Calculated properties

sudburyite (palladium antimonide) (No. 194) by DFT-PBE -> lowest zone-centre optic mode frequency (negative when imaginary) 79.29 cm^-1
InGaPAs (No. 160) by PET-OMat-S (machine-learned potential) -> lowest zone-centre optic mode frequency (negative when imaginary) 53.54 cm^-1
B2NP (No. 160), +3% isotropic strain within the (0001) plane by DFT (LDA) -> lowest zone-centre optic mode frequency (negative when imaginary) 290.9 cm^-1
Sc2AlN3 (Immm), +6.75% shear strain between [001] and [100] by DFT-PBEsol (remark: doubtful) -> lowest zone-centre optic mode frequency (negative when imaginary) 102.5 cm^-1
Ag5FCl4 (No. 139) by GFN1-xTB (tight binding) -> lowest zone-centre optic mode frequency (negative when imaginary) -51.23 cm^-1
In4SbP3 (No. 215), +1.6% isotropic strain within the (001) plane by DFT (LDA) -> lowest zone-centre optic mode frequency (negative when imaginary) 54.23 cm^-1
InSe, sheet by DFT-PBE -> lowest zone-centre optic mode frequency (negative when imaginary) 32.46 cm^-1
strontium titanium lead oxide Sr2TiPbO6 (No. 123) by SevenNet-0 (machine-learned potential) -> lowest zone-centre optic mode frequency (negative when imaginary) -250.5 cm^-1
hcp nickel (No. 194), +0.8% [1-100] uniaxial strain by DFT-PBEsol -> lowest zone-centre optic mode frequency (negative when imaginary) 142.1 cm^-1
rock-salt scandium bismuthide (No. 225), +0.5% [111] uniaxial strain by DFT-PBE -> lowest zone-centre optic mode frequency (negative when imaginary) 179.5 cm^-1
lithium zinc cadmium phosphide Li2ZnCdP2 (No. 115), +1% [100] uniaxial strain by DFT-PBE -> lowest zone-centre optic mode frequency (negative when imaginary) 83.88 cm^-1
α-gallium(III) oxide by DFT-PBE -> lowest zone-centre optic mode frequency (negative when imaginary) 143.4 cm^-1